First-principles data

crystal  system  method  remark  result
the aqueous equilibrium [Bi(NO3)(H2O)7]²⁺ + NO3⁻ ⇌ [Bi(NO3)2(H2O)4]⁺ + 3 H2O  ligand, in any protonation state: nitrate  PBE0-D3(BJ)/SMD//B3LYP-D4 with no outer waters  the same calculation in ωB97M-V/SMD missed its lab check; the method's mean absolute error on like measurements is 10.0 log units  log10 of the binding constant at 25 °C 2.6
complexation reaction [In(H2O)6]³⁺ + C6H18N4 = [In(C6H18N4)(H2O)2]³⁺ + 4 H2O in water  ligand, in any protonation state: triethylenetetramine  r2SCAN-D4/SMD//B3LYP-D4 with 12 explicit outer waters  the same calculation in ωB97M-V/SMD missed its lab check; the method's mean absolute error on like measurements is 2.9 log units  log10 of the binding constant at 25 °C 19.2
aqueous equilibrium [Ce(H2O)9]⁴⁺ + C6H5O7³⁻ ⇌ [Ce(C6H5O7)(H2O)5]⁺ + 4 H2O  ligand, in any protonation state: citrate  ωB97M-V/C-PCM//B3LYP-D4 with no outer waters  the same calculation in ωB97M-V/SMD missed its lab check  log10 of the binding constant at 25 °C 68.0
formation of [Sn(H3SiO4)2(H2O)2] and 2 H2O from [Sn(H3SiO4)(H2O)4]⁺ and H3SiO4⁻ in aqueous solution  ligand, in any protonation state: silicate  LC-ωPBE-D3(BJ)/SMD//B3LYP-D4 with no outer waters  the same calculation in ωB97M-V/SMD missed its lab check; the method's mean absolute error on like measurements is 10.4 log units  log10 of the binding constant at 25 °C 16.8
formation of the neutral complex [Ge(C4H4O6)(H2O)] from [Ge(H2O)4]²⁺ and C4H4O6²⁻ with release of 3 H2O in aqueous solution  ligand, in any protonation state: L-tartrate  ωB97M-V/SMD//B3LYP-D4 with 12 explicit outer waters  this method missed its lab check; the method's mean absolute error on like measurements is 2.5 log units  log10 of the binding constant at 25 °C 12.9; standard Gibbs energy of reaction at 25 °C -73.6 kJ/mol
binding of H2PO4⁻ to [Ga(H2PO4)2(H2O)4]⁺ in water to form [Ga(H2PO4)3(H2O)3] and H2O  ligand, in any protonation state: phosphate  ωB97M-V/C-PCM//B3LYP-D4 with no outer waters  the same calculation in ωB97M-V/SMD missed its lab check; a structure keeps a stray imaginary mode  log10 of the binding constant at 25 °C 14.0
the aqueous equilibrium [Cu(C5H7O2)(H2O)4]⁺ + C5H7O2⁻ ⇌ [Cu(C5H7O2)2(H2O)2] + 2 H2O  ligand, in any protonation state: acetylacetonate  ωB97M-V/C-PCM//B3LYP-D4 with no outer waters  the same calculation in ωB97M-V/SMD missed its lab check  log10 of the binding constant at 25 °C 16.7
[Au(C3H4N2)(H2O)3]³⁺(aq) + C3H4N2(aq) ⇌ [Au(C3H4N2)2(H2O)2]³⁺(aq) + H2O  ligand, in any protonation state: pyrazole  DLPNO-CCSD(T)/CBS//B3LYP-D4 plus ωB97M-V/SMD solvation with no outer waters  the same calculation in ωB97M-V/SMD missed its lab check; the method's mean absolute error on like measurements is 9.5 log units  log10 of the binding constant at 25 °C 15.1
formation of [Mo(HPO4)(H2O)5]⁺ and H2O from [Mo(H2O)6]³⁺ and HPO4²⁻ in aqueous solution  ligand, in any protonation state: phosphate  ωB97M-V/SMD//B3LYP-D4 with 12 explicit outer waters  this method missed its lab check; the method's mean absolute error on like measurements is 2.5 log units  log10 of the binding constant at 25 °C 6.7; standard Gibbs energy of reaction at 25 °C -38.3 kJ/mol
formation of [InBr2(H2O)4]⁺ from [InBr(H2O)5]²⁺ and Br⁻ in water with loss of H2O  -  ωB97M-V/SMD//B3LYP-D4 with 12 explicit outer waters  this method missed its lab check; the method's mean absolute error on like measurements is 2.5 log units  log10 of the binding constant at 25 °C 1.4; standard Gibbs energy of reaction at 25 °C -8.3 kJ/mol
aqueous-phase process [Pd(H2O)4]²⁺ + C10H12N2O8⁴⁻ → [Pd(C10H12N2O8)]²⁻ + 4 H2O  ligand, in any protonation state: ethylenediaminetetraacetate  ωB97M-V/SMD//B3LYP-D4 with 12 explicit outer waters  this method missed its lab check; the method's mean absolute error on like measurements is 2.5 log units; a structure keeps a stray imaginary mode  log10 of the binding constant at 25 °C 34.6; standard Gibbs energy of reaction at 25 °C -197.5 kJ/mol
formation of the neutral aqueous complex [AuBr(H2O)] from [Au(H2O)2]⁺ and Br⁻ with release of H2O  -  LC-ωPBE-D3(BJ)/SMD//B3LYP-D4 with no outer waters  the same calculation in ωB97M-V/SMD missed its lab check; the method's mean absolute error on like measurements is 10.4 log units  log10 of the binding constant at 25 °C 18.8
[Cr(C3H4N2)(H2O)5]³⁺(aq) + C3H4N2(aq) ⇌ [Cr(C3H4N2)2(H2O)4]³⁺(aq) + H2O  ligand, in any protonation state: pyrazole  PBE0-D3(BJ)/SMD//B3LYP-D4 with no outer waters  the same calculation in ωB97M-V/SMD missed its lab check; the method's mean absolute error on like measurements is 10.0 log units  log10 of the binding constant at 25 °C 4.5
formation of [Au(C10H13N2O8)(OH)]⁻ and 3 H2O from aqueous [Au(H2O)4]³⁺ and C10H12N2O8⁴⁻  ligand, in any protonation state: ethylenediaminetetraacetate  r2SCAN-D4/SMD//B3LYP-D4 with 12 explicit outer waters  the same calculation in ωB97M-V/SMD missed its lab check; the method's mean absolute error on like measurements is 2.9 log units  log10 of the binding constant at 25 °C 42.9
aqueous equilibrium [Ce(H2O)9]⁴⁺ + C5H7O2⁻ ⇌ [Ce(C5H7O2)(H2O)6]³⁺ + 3 H2O  ligand, in any protonation state: acetylacetonate  LC-ωPBE-D3(BJ)/SMD//B3LYP-D4 with no outer waters  the same calculation in ωB97M-V/SMD missed its lab check; the method's mean absolute error on like measurements is 10.4 log units  log10 of the binding constant at 25 °C 30.1